Simulation summary

compound  symmetry  case  theory  remark  result  experiment
scandium indium nitride (ScInN2)  P3m1  -4.5% uniaxial deformation along [1-100]  r2SCANh  -  calculated direct gap E_g,dir 2.253 eV  -
scandium titanium zinc nitride (Sc2TiZnN)  P4/mmm  -  HSE06  doubtful: it includes the strain energy of another functional's geometry  ΔE_f -0.99 eV per atom  -
palladium diphosphide  C2/c  -  B3PW91  -  calculated VBM–CBM gap 1.38 eV  band gap = 0.65 eV
intermetallic NbW4Mo  C2/m  +3% uniaxial deformation along [010], cell otherwise fixed  vdW-DF2  -  electronic DOS in a window of about ±0.2 eV centered on the Fermi energy 0.447 states/eV per atom; E_strained − E_unstrained 17.14 meV per atom; longitudinal stress in uniaxial tension (+) or compression (−) 10.48 GPa  -
intermetallic Ta2CoNi3  R-3m  -  mBEEF  -  electronic DOS in a window of about ±0.4 eV centered on the Fermi energy 1.081 states/eV per atom  -
InGa2P2Bi  Cm  -  HSE06  -  m_e* 0.04 m₀  -
niobium lead carbide (Nb2PbC)  P63/mmc  -  HSE12  -  lowest Γ-point phonon frequency excluding acoustic modes (imaginary reported as negative) 52.58 cm⁻¹  -
KNa2Au3SbP  R3m  -  PBEsol  -  calculated VBM–CBM gap 0.00 eV  -
intermetallic SrMgIrGa  R3m  cell parameters taken from SrMgNiGa  PBEsol  -  electronic DOS in a window of about ±0.2 eV centered on the Fermi energy 0.535 states/eV per atom; directionally averaged bare plasma frequency 4.521 eV; free-carrier plasma energy in the ab plane 5.394 eV; Drude plasma frequency for light polarized along c 1.775 eV; ρ × λ (directional average) 16.01 10⁻¹⁶ Ω m²; ρλ perpendicular to the c-axis 11.71 10⁻¹⁶ Ω m²  -
titanium niobium silicide (TiNb2Si6)  C222  -  r²SCAN  -  ΔE_f -0.54 eV per atom  -
ZrTiGeSi3  C2  -  r2SCAN+D3(BJ)  -  ΔE_f -0.52 eV per atom  -
BaB2GeO6  R-3  +1.5% uniaxial deformation along [0001], cell otherwise fixed  TM  -  calculated direct gap E_g,dir 4.671 eV  -
lanthanum gold arsenide (LaAuAs)  P63/mmc  -  PBEsol  -  electronic DOS in a window of about ±0.2 eV centered on the Fermi energy 0.873 states/eV per atom; isotropic shear modulus μ (Hill approximation) 41.73 GPa; E_VRH 108.9 GPa; elastic stiffness coefficient c11 170.8 GPa; elastic stiffness coefficient c12 80.34 GPa; elastic stiffness coefficient c13 65.68 GPa  -
chalcopyrite CuBS2  -  -  LDA  -  mean atomic volume 13.4 A^3/atom  -
PbTl2Se2O8  R-3m  -  PBEsol  -  lowest Γ-point phonon frequency excluding acoustic modes (imaginary reported as negative) -41.24 cm⁻¹; mean high-frequency relative permittivity 4.301; isotropically averaged refractive index n(λ → ∞) 2.074; Δn (n_e − n_o) 0.011  -
lead germanide (Pb3Ge11)  R3m  -  SOGGA  -  electronic DOS in a window of about ±0.4 eV centered on the Fermi energy 0.149 states/eV per atom  -
AgCuAsO4  I-4  +4.5% [100]/[001] shear strain  HSE06  -  magnetization M 0.14 μB/atom  -
intermetallic LiScCuAl  F-43m  -  HSE12s  -  calculated VBM–CBM gap 0.00 eV  -
lithium calcium bromide (Li2CaBr4)  C2/m  -  r2SCAN+D3(BJ)-ATM  -  lowest Γ-point phonon frequency excluding acoustic modes (imaginary reported as negative) 47.39 cm⁻¹; mean high-frequency relative permittivity 2.863; isotropically averaged refractive index n(λ → ∞) 1.692  -
Al2AsSb  Pmn21  pressurized to 3 GPa  DSH  -  calculated direct gap E_g,dir 1.401 eV  -
L12 TiPd3  -  (001) plane strained biaxially by -2%  MEAM (force field)  without LO-TO splitting  highest Γ-point phonon frequency 269 cm⁻¹  -
intermetallic TaPt3  Pm-3m  -  PET-OMat-S (machine-learned potential)  without LO-TO splitting  highest Γ-point phonon frequency 158 cm⁻¹  -
InFeB2O6  R-3  -  ωB97X  not the ground state  largest atomic spin magnetic moment 4.295 Bohr magnetons  -
YScO3  P21/m  on the lattice of LaScO3  r²SCAN  -  nearest-neighbor distance averaged over all atoms 2.081 angstrom; average Y-site bond length (7 nearest neighbors) 2.487 angstrom  -